LDA run on chalcopyrite CdSiAs2 finished: formation energy per atom = -0.10 eV/atom [expt.: formation enthalpy -74.5 kJ/mol]
RPA@r2SCAN run on cubic TaGe in #198 finished: formation energy per atom = -0.35 eV/atom